Relaxed structures from a DFT study of Sn on Ga's site near the interface of amorphous SiO2 on amorphous InGaZnO4 (model 2)

They can include metastable forms and reference structures, such as a clean host or a free molecule. Learned potentials proposed many of the starting structures, and made any amorphous part.

A periodic cell (Ga19In20O150Si35SnZn20, charge +1), relaxed in r2SCAN:
245
Lattice="11 0 0 0 11 0 0 0 26.7144" pbc="T T T"
In 10.99 8.998 0.03
O 6.999 1.448 0.147
In 8.427 5.802 0.102
O 3.514 9.02 0.147
Zn 9.029 1.127 0.22
O 7.251 3.951 0.534
Zn 10.736 3.485 0.582
O 6.717 6.908 0.743
O 6.77 9.476 0.896
Zn 5.888 0.178 0.964
O 9.736 10.501 0.972
Ga 2.535 10.48 1.089
Zn 2.657 7.531 1.227
O 9.716 7.744 1.24
Zn 2.372 2.495 1.688
O 3.948 6.206 1.669
O 4.218 0.027 1.777
O 9.567 2.385 1.811
O 1.428 9.137 1.808
O 1.038 4.034 1.986
O 1.608 0.809 2.148
O 9.087 5.29 2.1
In 8.474 9.173 2.218
Zn 10.706 6.53 2.332
Zn 10.557 0.659 2.427
In 7.88 3.406 2.554
In 5.713 6.617 2.569
O 3.54 3.275 2.936
O 1.476 6.791 2.957
In 2.823 5.184 3.141
O 6.591 1.949 3.308
O 7.462 7.603 3.445
Ga 4.544 10.228 3.438
O 8.926 10.745 3.512
O 6.744 5.027 3.631
Ga 1.616 8.556 3.63
In 0.011 3.517 3.703
O 3.521 8.719 3.705
O 6.34 10.139 3.749
Ga 8.485 5.946 3.825
Zn 4.812 2.338 3.987
Zn 1.891 0.768 4.229
O 0.142 1.577 4.266
Ga 7.354 0.615 4.358
O 9.133 4.022 4.392
O 4.42 6.211 4.396
O 10.055 6.725 4.402
O 3.823 0.584 4.467
O 0.885 9.957 4.627
O 1.537 4.551 5.032
Zn 10.061 0.027 5.132
Zn 6.866 8.644 5.087
Ga 5.717 5.106 5.307
Ga 3.718 7.673 5.437
O 8.587 1.272 5.605
O 4.576 3.585 5.577
O 1.784 7.752 5.553
In 0.314 6.214 5.984
O 5.012 8.983 5.971
Ga 2.769 3.559 6.107
O 6.656 6.678 6.103
O 8.275 9.54 6.114
O 6.108 0.923 6.2
O 2.353 1.747 6.293
In 9.003 3.153 6.373
O 7.032 4.173 6.406
In 4.239 0.051 6.492
Ga 1.047 9.409 6.482
O 10.948 10.916 6.925
O 9.564 5.257 7.022
O 4.016 6.633 7.009
Zn 7.76 0.285 7.236
Zn 6.075 2.642 7.2
Ga 7.765 5.717 7.267
O 2.638 9.866 7.283
Ga 0.842 1.447 7.362
O 10.824 2.97 7.438
Zn 5.591 7.731 7.467
O 10.829 8.317 7.581
Ga 9.005 8.809 7.59
O 2.867 4.046 7.872
O 1.16 6.051 7.983
O 7.956 2.121 8.079
Ga 3.019 5.876 8.32
O 8.128 7.343 8.287
O 4.378 0.614 8.585
Zn 10.811 4.62 8.555
O 8.19 9.977 8.836
Zn 3.3 2.453 8.875
O 5.426 3.089 8.97
O 1.574 1.44 9.084
O 7.39 5.066 9.111
O 5.341 8.664 9.066
Ga 0.602 7.54 9.223
In 3.509 9.669 9.156
O 2.486 7.688 9.6
Ga 8.524 2.367 9.769
O 4.23 5.776 9.786
Ga 8.602 6.297 9.77
Ga 5.712 4.648 9.892
O 10.41 6.207 9.881
O 9.848 1.073 10.005
Zn 9.629 10.237 10.121
In 5.328 1.387 10.345
O 9.822 3.637 10.265
In 6.839 8.956 10.43
Sn 0.405 2.189 10.487
O 0.038 8.953 10.514
O 3.716 2.589 10.842
O 1.244 3.936 11.001
O 3.268 10.535 11.003
O 7.304 2.052 11.13
Ga 3.705 7.087 11.139
O 7.984 7.193 11.213
O 5.885 10.655 11.36
Ga 2.938 3.912 11.747
O 5.991 4.769 11.712
O 8.476 9.751 11.704
In 1.426 10.051 11.748
Zn 10.643 4.84 11.79
O 5.34 7.901 11.86
O 0.785 1.121 12.12
O 3.124 5.696 12.297
O 2.733 8.273 12.331
In 9.628 8.122 12.426
In 7.403 0.357 12.637
Zn 7.004 3.408 12.639
O 10.808 6.468 12.709
In 6.723 6.424 12.801
In 4.307 9.736 12.754
Zn 1.486 7.101 13.243
O 0.32 9.118 13.419
O 2.754 3.411 13.509
O 8.125 4.771 13.5
O 6.127 1.987 13.551
O 10.424 3.582 13.603
O 8.958 0.769 13.842
O 2.438 10.585 13.778
In 1.002 2.197 13.893
O 8.164 7.577 13.916
O 5.648 10.598 14.14
In 3.504 5.144 14.343
O 5.331 6.285 14.445
Si 9.229 4.163 14.564
Si 1.172 9.966 14.551
Si 5.591 1.1 14.806
O 0.175 0.173 15.017
Si 9.528 0.057 15.143
O 2.179 6.59 15.112
O 4.119 1.533 15.306
O 8.997 9.547 15.301
O 8.373 3.079 15.422
Si 8.186 8.167 15.429
O 4.062 8.298 15.635
O 9.853 5.128 15.732
Si 5.334 7.297 15.75
O 1.63 2.561 15.761
O 1.511 9.041 15.819
O 6.624 8.227 15.871
O 6.601 1.254 16.071
Si 2.557 7.848 16.098
Si 3.151 2.473 16.182
O 3.903 4.028 16.193
O 9.174 0.821 16.51
Si 8.011 1.936 16.503
O 8.912 7.334 16.582
O 5.102 6.271 16.981
Si 9.419 5.897 17.101
Si 4.663 4.795 17.474
O 3.155 2.009 17.711
O 2.585 7.563 17.667
O 5.93 3.943 17.902
O 8.235 5.137 17.899
O 8.012 2.504 18.008
O 10.591 6.172 18.178
O 0.742 0.818 18.421
Si 7.422 3.9 18.541
O 3.624 4.883 18.675
Si 2.002 1.812 18.82
Si 2.586 7.955 19.243
O 1.376 3.227 19.282
O 9.865 9.799 19.251
O 3 9.491 19.499
Si 10.846 0.079 19.571
Si 10.862 6.572 19.737
O 1.13 7.565 19.797
O 2.876 1.122 19.999
O 7.401 3.925 20.147
O 3.646 7.071 20.065
Si 3.789 5.477 20.187
O 9.907 1.158 20.356
O 9.676 7.447 20.428
O 0.123 5.183 20.547
Si 9.277 9.011 20.593
O 0.949 10.538 20.641
Si 2.547 10.644 20.557
Si 1.248 4.018 20.69
O 5.255 5.242 20.741
O 7.683 9.068 20.944
O 2.65 4.754 21.063
Si 6.493 4.457 21.387
Si 9.372 0.605 21.794
O 0.971 2.879 21.803
O 9.804 9.994 21.83
O 7.749 0.553 21.889
O 3.173 10.531 22.012
O 5.875 3.229 22.235
Si 7.22 10.023 22.206
O 7.313 5.48 22.293
O 5.629 9.878 22.3
O 10.02 1.521 22.952
Si 4.399 10.615 23.035
Si 0.447 2.259 23.19
O 4.905 1.094 23.427
O 9.604 4.979 23.413
O 8.809 7.406 23.367
Si 8.253 5.885 23.539
Si 5.325 2.631 23.613
O 7.822 9.736 23.694
O 1.374 1.203 24.021
O 3.964 3.363 24.175
O 0.459 3.464 24.252
O 0.931 5.993 24.273
Si 8.856 8.679 24.368
O 3.886 9.907 24.384
Si 10.768 4.885 24.502
O 6.481 2.845 24.744
O 3.202 7.335 24.796
O 10.299 9.182 24.818
O 7.563 5.654 24.952
Si 2.049 6.355 25.385
O 5.567 8.291 25.442
Si 3.989 8.64 25.367
Si 1.21 1.241 25.646
Si 3.469 3.51 25.705
O 8.15 8.213 25.784
O 2.747 4.94 25.91
O 10.238 4.902 26.058
O 10.792 1.8 26.202
O 2.391 2.336 26.243
O 1.533 10.779 26.252
Si 6.382 2.912 26.363
Si 6.724 8.246 26.534
O 1.294 7.125 26.593
O 4.77 3.166 26.66

A periodic cell (Ga19In20O150Si35SnZn20, net moment 1 μB), relaxed in r2SCAN:
245
Lattice="11 0 0 0 11 0 0 0 26.7144" pbc="T T T"
O 6.987 1.457 0.138
In 8.413 5.809 0.122
O 3.51 9.027 0.14
In 10.984 9.01 0.055
Zn 9.021 1.139 0.228
O 7.236 3.961 0.541
Zn 10.714 3.5 0.601
O 6.699 6.915 0.755
O 6.769 9.488 0.905
Zn 5.893 0.194 0.978
O 9.735 10.518 0.986
Ga 2.536 10.498 1.09
Zn 2.65 7.535 1.224
O 9.702 7.765 1.262
Zn 2.342 2.526 1.707
O 3.944 6.215 1.685
O 4.223 0.029 1.776
O 9.527 2.394 1.785
O 1.434 9.153 1.798
O 1.008 4.044 2
O 1.62 0.823 2.146
O 9.068 5.302 2.115
In 8.464 9.198 2.25
Zn 10.555 0.697 2.431
Zn 10.676 6.554 2.38
In 7.867 3.413 2.576
In 5.696 6.637 2.604
O 1.47 6.815 2.924
O 3.517 3.293 2.954
In 2.81 5.212 3.164
O 6.585 1.959 3.343
Ga 4.558 10.224 3.432
O 7.451 7.611 3.451
O 8.906 10.786 3.521
Ga 1.644 8.561 3.623
O 6.726 5.034 3.653
O 3.546 8.711 3.703
In 0.012 3.568 3.759
O 6.348 10.154 3.782
Ga 8.464 5.954 3.851
Zn 4.798 2.353 4.009
Zn 1.91 0.808 4.24
O 0.123 1.595 4.221
Ga 7.345 0.641 4.427
O 9.108 4.048 4.411
O 4.404 6.209 4.436
O 10.034 6.733 4.427
O 3.866 0.576 4.483
O 0.918 9.977 4.595
O 1.49 4.639 5.032
Zn 10.054 0.028 5.11
Zn 6.886 8.634 5.112
Ga 5.709 5.084 5.338
O 1.793 7.738 5.539
Ga 3.709 7.653 5.484
O 8.622 1.312 5.647
O 4.539 3.605 5.565
Ga 2.73 3.614 6.036
O 5.04 8.934 5.98
O 2.289 1.81 6.14
In 0.234 6.307 6.094
O 6.634 6.679 6.118
O 8.3 9.534 6.099
O 6.182 0.942 6.26
In 8.992 3.22 6.405
Ga 1.08 9.444 6.437
O 6.987 4.167 6.476
In 4.351 10.967 6.47
O 10.944 10.921 6.882
O 9.516 5.288 7.129
O 3.974 6.63 7.102
Ga 0.824 1.473 7.248
O 2.694 9.831 7.219
Zn 7.871 0.353 7.284
Ga 7.697 5.761 7.338
Zn 6.177 2.611 7.399
O 10.858 3.014 7.401
O 10.867 8.29 7.442
Zn 5.579 7.709 7.519
Ga 9.052 8.811 7.575
O 2.795 4.051 7.821
O 8.057 2.245 8.174
O 1.054 6.075 8.181
Ga 2.934 5.86 8.379
O 8.174 7.386 8.351
O 4.436 0.574 8.541
Zn 3.431 2.404 8.595
Zn 10.889 4.544 8.623
O 1.753 1.264 8.835
O 8.392 10.112 8.786
O 7.088 5.294 9.098
O 5.379 8.704 9.086
In 3.483 9.684 9.147
O 5.37 2.98 9.172
Ga 0.648 7.79 9.227
O 2.579 7.706 9.589
Ga 8.673 2.668 9.842
Ga 8.664 6.204 9.832
Ga 5.63 4.624 9.98
O 3.944 5.504 9.975
O 0.54 9.575 10.017
Zn 9.865 10.59 9.996
O 10.133 1.536 10.076
O 9.454 4.417 10.142
O 10.292 7.093 10.245
In 7.025 8.99 10.29
In 5.022 1.243 10.514
Sn 1.048 2.04 10.472
O 3.22 2.523 10.709
O 1.045 4.028 10.799
O 3.456 10.625 11.047
O 7.508 2.178 11.183
Ga 3.647 7.132 11.161
O 7.843 7.151 11.201
O 6.069 10.63 11.36
Ga 2.829 4.152 11.524
O 8.747 9.783 11.508
O 5.832 4.716 11.817
In 1.535 10.056 11.786
Zn 10.537 4.76 11.906
O 5.259 7.859 11.881
O 0.882 1.067 12.17
O 2.943 5.819 12.339
In 9.629 7.99 12.268
O 2.686 8.329 12.326
In 7.646 0.433 12.441
Zn 6.985 3.398 12.674
In 6.661 6.429 12.797
In 4.394 9.661 12.798
O 10.752 6.362 12.88
O 2.688 3.456 13.284
Zn 1.442 7.084 13.256
O 0.294 9.1 13.368
O 6.162 1.858 13.471
O 8.103 4.779 13.531
O 10.373 3.519 13.601
O 8.135 7.635 13.844
O 2.453 10.529 13.835
O 8.994 0.741 13.873
In 1.025 2.204 13.884
O 5.592 10.5 14.234
In 3.471 5.081 14.29
O 5.29 6.244 14.456
Si 1.15 9.907 14.537
Si 9.202 4.14 14.576
Si 5.613 1.028 14.761
O 0.191 0.127 15.052
O 2.176 6.52 15.128
Si 9.545 0.019 15.172
O 4.155 1.582 15.234
O 8.328 3.066 15.428
Si 8.169 8.151 15.377
O 8.998 9.523 15.37
O 4.032 8.265 15.642
O 1.696 2.656 15.707
Si 5.313 7.276 15.742
O 9.879 5.05 15.759
O 6.607 8.201 15.834
O 1.451 8.95 15.798
O 6.598 1.219 16.051
Si 2.53 7.792 16.09
Si 3.201 2.477 16.157
O 3.943 4.026 16.185
O 9.186 0.821 16.52
Si 7.995 1.905 16.498
O 8.865 7.256 16.511
O 5.124 6.278 17.006
Si 9.421 5.867 17.087
Si 4.683 4.799 17.466
O 3.159 1.963 17.669
O 2.567 7.536 17.67
O 5.94 3.943 17.916
O 8.273 5.099 17.931
O 7.988 2.466 18.012
O 10.587 6.209 18.158
O 0.748 0.801 18.406
Si 7.431 3.872 18.549
O 3.632 4.866 18.665
Si 2.015 1.791 18.792
Si 2.585 7.938 19.237
O 1.396 3.207 19.26
O 9.873 9.785 19.252
O 3.002 9.474 19.493
Si 10.852 0.069 19.561
Si 10.862 6.569 19.723
O 1.134 7.556 19.812
O 2.893 1.106 19.971
O 3.65 7.058 20.058
O 7.405 3.901 20.159
Si 3.795 5.463 20.173
O 9.914 1.15 20.343
O 9.682 7.438 20.435
O 0.124 5.163 20.507
Si 2.558 10.635 20.544
Si 9.286 9.003 20.598
O 0.959 10.538 20.633
Si 1.253 4.003 20.664
O 5.259 5.232 20.734
O 2.65 4.743 21.046
O 7.692 9.062 20.952
Si 6.494 4.449 21.388
Si 9.38 0.604 21.785
O 0.972 2.872 21.784
O 9.815 9.993 21.828
O 7.758 0.55 21.879
O 3.186 10.532 21.998
O 5.868 3.226 22.237
Si 7.23 10.024 22.21
O 7.307 5.477 22.297
O 5.638 9.883 22.301
O 10.022 1.527 22.938
Si 4.404 10.618 23.032
Si 0.449 2.267 23.181
O 4.904 1.097 23.427
O 9.598 4.991 23.411
O 8.793 7.413 23.373
Si 8.244 5.888 23.547
Si 5.318 2.636 23.619
O 7.832 9.748 23.699
O 1.371 1.214 24.017
O 3.955 3.367 24.173
O 0.457 3.479 24.232
O 0.926 6.003 24.268
Si 8.852 8.68 24.384
O 3.884 9.906 24.373
Si 10.762 4.895 24.503
O 6.473 2.858 24.746
O 3.204 7.342 24.785
O 10.296 9.176 24.833
O 7.559 5.656 24.961
Si 2.045 6.369 25.378
O 5.569 8.304 25.446
Si 3.989 8.646 25.367
Si 1.204 1.257 25.646
Si 3.46 3.521 25.705
O 8.14 8.215 25.793
O 2.744 4.955 25.901
O 10.228 4.91 26.054
O 10.784 1.817 26.192
O 2.381 2.354 26.236
O 1.534 10.797 26.247
Si 6.373 2.925 26.368
O 1.291 7.143 26.58
Si 6.717 8.253 26.551
O 4.761 3.179 26.657

A periodic cell (Ga19In20O150Si35SnZn20, charge +1), relaxed in r2SCAN:
245
Lattice="11 0 0 0 11 0 0 0 26.7144" pbc="T T T"
In 10.992 9.021 0.048
In 8.415 5.804 0.102
O 3.524 9.036 0.146
Zn 9.032 1.155 0.229
O 6.998 1.464 0.155
O 7.248 3.963 0.543
Zn 10.734 3.513 0.588
O 6.711 6.91 0.757
Zn 5.887 0.177 0.931
O 6.774 9.481 0.905
O 9.742 10.534 0.988
Ga 2.546 10.505 1.087
Zn 2.66 7.543 1.217
O 9.719 7.787 1.272
Zn 2.363 2.535 1.691
O 3.95 6.221 1.688
O 4.233 0.043 1.773
O 9.56 2.416 1.809
O 1.445 9.162 1.801
O 1.028 4.063 1.993
O 9.08 5.317 2.112
O 1.631 0.835 2.151
In 8.475 9.211 2.24
Zn 10.576 0.701 2.426
Zn 10.693 6.563 2.362
In 7.879 3.429 2.57
In 5.707 6.642 2.596
O 1.476 6.824 2.938
O 3.495 3.288 2.994
In 2.811 5.219 3.156
O 6.603 1.989 3.366
Ga 4.569 10.24 3.426
O 7.456 7.625 3.452
O 8.922 10.792 3.523
Ga 1.651 8.575 3.618
In 0.009 3.564 3.726
O 6.74 5.047 3.654
O 3.554 8.728 3.712
Ga 8.477 5.973 3.84
O 6.357 10.171 3.789
Zn 4.813 2.365 4.015
Zn 1.927 0.821 4.229
O 0.143 1.608 4.244
Ga 7.368 0.651 4.41
O 9.127 4.061 4.414
O 4.413 6.217 4.432
O 10.04 6.75 4.434
O 3.875 0.587 4.484
O 0.931 9.988 4.599
O 1.485 4.64 5.04
Zn 10.071 0.04 5.108
Zn 6.892 8.649 5.107
Ga 5.72 5.096 5.331
O 1.799 7.749 5.549
Ga 3.718 7.667 5.47
O 8.626 1.312 5.65
O 4.553 3.617 5.58
Ga 2.739 3.624 6.031
O 5.046 8.948 5.984
In 0.248 6.309 6.081
O 6.639 6.687 6.121
O 8.299 9.541 6.11
O 2.32 1.815 6.169
O 6.178 0.956 6.282
In 9.002 3.222 6.395
Ga 1.09 9.45 6.436
O 7.004 4.175 6.468
In 4.352 10.981 6.468
O 10.953 10.927 6.885
O 9.531 5.294 7.126
O 3.976 6.648 7.09
Ga 0.833 1.478 7.243
O 2.698 9.851 7.229
Zn 7.868 0.352 7.279
Ga 7.711 5.767 7.329
Zn 6.184 2.628 7.389
O 10.856 3.008 7.416
Zn 5.584 7.716 7.508
O 10.874 8.303 7.451
Ga 9.056 8.815 7.578
O 2.798 4.062 7.821
O 8.062 2.248 8.171
O 1.059 6.081 8.179
O 8.182 7.386 8.35
Ga 2.941 5.873 8.362
O 4.431 0.583 8.552
Zn 3.425 2.415 8.593
Zn 10.885 4.556 8.607
O 1.748 1.277 8.846
O 8.387 10.111 8.793
O 7.11 5.279 9.088
O 5.386 8.704 9.08
In 3.499 9.687 9.146
O 5.37 2.99 9.165
Ga 0.647 7.8 9.222
O 2.571 7.731 9.584
Ga 8.661 2.669 9.84
Ga 8.671 6.201 9.826
O 3.982 5.558 9.935
Ga 5.636 4.64 9.964
O 0.518 9.583 10.032
Zn 9.843 10.591 10.014
O 10.117 1.536 10.108
O 9.463 4.41 10.142
O 10.295 7.093 10.239
In 7.023 8.982 10.291
In 5.043 1.26 10.497
Sn 1.034 2.029 10.478
O 3.246 2.52 10.718
O 1.052 4.002 10.821
O 3.458 10.617 11.046
Ga 3.658 7.118 11.146
O 7.468 2.166 11.159
O 7.843 7.143 11.191
O 6.06 10.643 11.328
O 8.72 9.773 11.515
Ga 2.822 4.111 11.57
O 5.837 4.716 11.798
In 1.543 10.041 11.781
Zn 10.529 4.747 11.909
O 5.267 7.869 11.867
O 0.908 1.062 12.172
O 2.973 5.791 12.327
In 9.626 7.981 12.266
O 2.69 8.303 12.313
In 7.61 0.422 12.453
Zn 6.987 3.398 12.667
In 6.662 6.424 12.79
In 4.381 9.645 12.802
O 10.761 6.355 12.864
O 2.672 3.442 13.317
Zn 1.449 7.069 13.254
O 0.293 9.09 13.347
O 6.127 1.873 13.447
O 8.117 4.777 13.495
O 10.375 3.513 13.594
O 8.999 0.75 13.836
O 8.136 7.622 13.831
O 2.457 10.5 13.821
In 1.003 2.184 13.905
O 5.615 10.511 14.189
In 3.468 5.073 14.308
O 5.285 6.237 14.436
Si 1.145 9.892 14.523
Si 9.2 4.143 14.565
Si 5.602 1.034 14.746
O 0.187 0.125 15.015
Si 9.537 0.024 15.142
O 2.173 6.518 15.118
O 4.14 1.557 15.23
O 8.986 9.53 15.328
O 8.312 3.069 15.397
Si 8.168 8.149 15.364
O 4.028 8.261 15.61
O 1.685 2.63 15.721
O 9.87 5.056 15.744
Si 5.308 7.269 15.726
O 6.603 8.194 15.81
O 1.44 8.94 15.785
O 6.598 1.221 16.022
Si 2.53 7.792 16.084
Si 3.194 2.457 16.164
O 3.937 4.009 16.177
O 9.185 0.831 16.485
Si 7.991 1.912 16.48
O 8.873 7.267 16.497
O 5.11 6.267 16.981
Si 9.416 5.872 17.08
Si 4.676 4.79 17.462
O 3.163 1.953 17.676
O 2.58 7.545 17.66
O 5.936 3.936 17.904
O 8.256 5.105 17.906
O 7.99 2.471 17.99
O 10.58 6.205 18.152
O 0.75 0.795 18.411
Si 7.428 3.874 18.538
O 3.626 4.865 18.657
Si 2.016 1.784 18.802
Si 2.59 7.939 19.234
O 1.399 3.203 19.26
O 9.871 9.785 19.256
O 3.007 9.473 19.494
Si 10.855 0.064 19.569
Si 10.862 6.568 19.718
O 1.135 7.553 19.794
O 2.893 1.102 19.982
O 3.653 7.054 20.049
O 7.409 3.9 20.146
Si 3.795 5.46 20.168
O 9.92 1.148 20.352
O 9.684 7.436 20.433
O 0.126 5.163 20.501
Si 9.286 9 20.602
O 0.961 10.528 20.638
Si 2.559 10.629 20.551
Si 1.254 4.003 20.663
O 5.262 5.225 20.72
O 2.652 4.742 21.044
O 7.693 9.06 20.958
Si 6.502 4.452 21.378
Si 9.385 0.6 21.793
O 0.974 2.876 21.788
O 9.816 9.989 21.834
O 7.763 0.549 21.89
O 3.183 10.525 22.008
O 5.883 3.235 22.241
Si 7.231 10.023 22.214
O 7.318 5.486 22.279
O 5.639 9.886 22.304
O 10.03 1.522 22.947
Si 4.407 10.623 23.033
Si 0.453 2.27 23.183
O 4.902 1.106 23.422
O 9.603 4.988 23.407
O 8.807 7.411 23.375
Si 8.249 5.889 23.535
Si 5.325 2.641 23.616
O 7.827 9.741 23.706
O 1.381 1.221 24.023
O 3.966 3.377 24.177
O 0.462 3.48 24.239
O 0.93 6.008 24.27
Si 8.857 8.68 24.381
O 3.898 9.92 24.386
Si 10.767 4.898 24.496
O 6.478 2.851 24.752
O 3.204 7.353 24.791
O 10.297 9.188 24.834
O 7.556 5.651 24.946
Si 2.047 6.375 25.38
O 5.574 8.298 25.45
Si 3.997 8.652 25.367
Si 1.212 1.265 25.648
Si 3.47 3.531 25.706
O 8.152 8.203 25.797
O 2.749 4.963 25.908
O 10.233 4.919 26.052
O 10.795 1.825 26.205
O 2.391 2.362 26.247
O 1.538 10.804 26.254
Si 6.379 2.927 26.37
Si 6.726 8.246 26.547
O 1.294 7.147 26.587
O 4.768 3.188 26.667

A periodic cell (Ga19In20O150Si35SnZn20, charge +1), relaxed in r2SCAN:
245
Lattice="11 0 0 0 11 0 0 0 26.7144" pbc="T T T"
In 0.007 9.027 0.033
In 8.43 5.799 0.074
O 3.542 9.029 0.144
Zn 9.049 1.153 0.221
O 7.014 1.458 0.16
O 7.263 3.959 0.523
Zn 10.757 3.51 0.565
O 6.729 6.906 0.736
Zn 5.907 0.169 0.939
O 6.799 9.477 0.888
O 9.758 10.534 0.978
Ga 2.568 10.498 1.084
Zn 2.673 7.542 1.206
O 9.739 7.791 1.254
Zn 2.388 2.528 1.679
O 3.969 6.218 1.663
O 4.253 0.029 1.777
O 9.589 2.417 1.797
O 1.453 9.161 1.791
O 1.056 4.064 1.968
O 1.653 0.831 2.141
O 9.104 5.318 2.073
In 8.494 9.208 2.23
Zn 10.725 6.554 2.315
Zn 10.592 0.688 2.422
In 7.904 3.432 2.544
In 5.726 6.651 2.569
O 1.496 6.821 2.928
O 3.504 3.277 3.003
In 2.834 5.216 3.13
O 6.635 1.986 3.342
O 7.474 7.63 3.44
Ga 4.597 10.234 3.439
O 8.953 10.783 3.517
O 6.767 5.059 3.619
Ga 1.647 8.578 3.605
In 0.034 3.541 3.693
O 3.555 8.729 3.691
Ga 8.504 5.981 3.795
O 6.393 10.164 3.763
Zn 4.848 2.353 3.991
Zn 1.952 0.815 4.21
O 0.154 1.593 4.229
Ga 7.395 0.644 4.387
O 9.158 4.069 4.373
O 4.439 6.23 4.401
O 10.063 6.764 4.386
O 3.909 0.587 4.477
O 0.954 9.992 4.596
O 1.522 4.627 5.01
Zn 10.081 0.031 5.122
Zn 6.928 8.659 5.114
Ga 5.758 5.135 5.297
Ga 3.737 7.701 5.419
O 1.799 7.753 5.545
O 8.629 1.305 5.642
O 4.618 3.623 5.558
O 5.053 8.995 5.948
Ga 2.796 3.595 5.981
In 0.273 6.268 6.005
O 2.351 1.802 6.107
O 6.646 6.728 6.131
O 8.346 9.553 6.117
O 6.179 0.975 6.265
In 8.999 3.229 6.347
O 7.055 4.229 6.409
Ga 1.127 9.464 6.439
In 4.346 0.031 6.498
O 10.991 10.941 6.885
O 3.97 6.712 7.029
O 9.583 5.314 7.085
Ga 0.881 1.497 7.201
Zn 7.846 0.384 7.29
Zn 6.143 2.7 7.274
O 10.85 2.994 7.319
Ga 7.753 5.796 7.313
O 2.711 9.899 7.258
Zn 5.567 7.774 7.494
O 10.916 8.334 7.484
Ga 9.08 8.851 7.612
O 2.848 4.068 7.751
O 8.036 2.299 8.135
O 1.103 6.002 8.177
Ga 3.009 5.829 8.261
O 8.23 7.388 8.331
O 4.448 0.636 8.599
Zn 10.905 4.454 8.567
O 1.747 1.532 8.827
Zn 3.424 2.532 8.771
O 8.322 10.112 8.807
O 5.383 3.129 9.021
O 7.196 5.266 9.079
Ga 0.688 7.623 9.095
O 5.361 8.745 9.07
In 3.495 9.782 9.204
O 2.434 7.913 9.652
Ga 8.522 2.801 9.816
O 4.105 5.804 9.775
Ga 8.723 6.261 9.819
Ga 5.639 4.727 9.912
O 9.512 4.485 10.107
Zn 9.64 10.602 10.123
O 10.29 7.372 10.206
O 0.549 10.437 10.184
O 9.822 1.588 10.295
In 5.264 1.384 10.444
In 6.936 8.959 10.364
Sn 0.782 1.617 10.504
O 3.551 2.542 10.809
O 1.008 3.649 10.899
O 7.283 2.222 11.11
Ga 3.63 7.082 11.142
O 3.443 10.571 11.135
O 7.866 7.135 11.202
O 6.06 10.671 11.342
O 8.635 9.741 11.608
Ga 2.706 3.858 11.696
O 5.833 4.783 11.748
Zn 10.576 4.602 11.903
O 5.272 7.883 11.855
In 1.569 9.986 11.903
O 2.952 5.642 12.22
In 9.605 7.966 12.324
O 0.972 1.048 12.361
O 2.693 8.198 12.37
In 7.568 0.439 12.52
Zn 6.865 3.434 12.678
O 10.75 6.285 12.746
In 6.655 6.433 12.792
In 4.387 9.642 12.821
Zn 1.413 6.988 13.244
O 0.277 9.001 13.412
O 6.149 1.889 13.521
O 2.609 3.406 13.482
O 8.027 4.768 13.528
O 10.299 3.518 13.641
O 9.021 0.768 13.843
O 8.136 7.576 13.878
O 2.467 10.352 13.929
In 0.9 2.198 14.024
O 5.641 10.516 14.196
In 3.472 5.083 14.28
O 5.253 6.253 14.422
Si 9.12 4.155 14.592
Si 1.118 9.812 14.604
Si 5.592 1.026 14.793
O 0.164 0.056 15.067
O 2.143 6.479 15.114
Si 9.515 0.019 15.158
O 4.119 1.531 15.25
O 8.905 9.547 15.322
O 8.264 3.076 15.446
Si 8.127 8.149 15.396
O 3.98 8.231 15.647
O 9.797 5.101 15.74
Si 5.271 7.255 15.738
O 1.634 2.542 15.839
O 6.558 8.19 15.814
O 1.364 8.86 15.877
O 6.578 1.197 16.079
Si 2.49 7.732 16.114
Si 3.175 2.434 16.189
O 3.907 3.992 16.178
O 9.176 0.836 16.497
Si 7.971 1.904 16.517
O 8.838 7.309 16.558
O 5.109 6.228 16.975
Si 9.372 5.892 17.101
Si 4.658 4.758 17.464
O 3.208 1.942 17.71
O 2.571 7.455 17.684
O 5.918 3.902 17.908
O 8.215 5.112 17.915
O 7.991 2.463 18.026
O 10.556 6.189 18.159
O 0.768 0.77 18.415
Si 7.408 3.867 18.548
O 3.623 4.851 18.67
Si 2.034 1.761 18.808
Si 2.576 7.904 19.244
O 1.407 3.179 19.258
O 9.873 9.766 19.254
O 2.992 9.445 19.474
Si 10.863 0.042 19.567
Si 10.848 6.546 19.725
O 1.118 7.534 19.806
O 2.894 1.073 19.997
O 3.637 7.037 20.079
O 7.403 3.898 20.154
Si 3.789 5.443 20.182
O 9.93 1.129 20.349
O 9.671 7.416 20.437
O 0.12 5.137 20.497
Si 2.557 10.594 20.547
Si 9.283 8.984 20.599
O 0.96 10.497 20.641
Si 1.252 3.98 20.659
O 5.256 5.218 20.734
O 7.69 9.05 20.952
O 2.647 4.718 21.053
Si 6.502 4.452 21.385
Si 9.39 0.585 21.789
O 0.97 2.849 21.778
O 9.813 9.971 21.833
O 7.767 0.54 21.883
O 3.183 10.469 22.001
O 5.896 3.232 22.247
Si 7.235 10.014 22.209
O 7.327 5.494 22.267
O 5.645 9.875 22.306
O 10.035 1.501 22.949
Si 4.405 10.607 23.024
Si 0.458 2.251 23.177
O 4.883 1.101 23.392
O 9.62 4.986 23.387
O 8.831 7.409 23.362
Si 8.267 5.888 23.517
Si 5.326 2.626 23.61
O 7.834 9.733 23.701
O 1.394 1.208 24.017
O 3.975 3.372 24.175
O 0.472 3.47 24.225
O 0.951 6 24.256
Si 8.876 8.679 24.367
O 3.905 9.919 24.388
Si 10.784 4.892 24.476
O 6.479 2.818 24.748
O 3.221 7.345 24.791
O 10.312 9.194 24.82
O 7.569 5.643 24.924
Si 2.061 6.368 25.373
O 5.592 8.299 25.436
Si 4.012 8.647 25.363
Si 1.228 1.254 25.641
Si 3.482 3.526 25.703
O 8.174 8.192 25.78
O 2.759 4.955 25.905
O 10.25 4.914 26.031
O 10.811 1.817 26.193
O 2.405 2.352 26.24
O 1.556 10.796 26.25
Si 6.389 2.914 26.365
Si 6.748 8.245 26.529
O 1.304 7.14 26.578
O 4.779 3.182 26.666
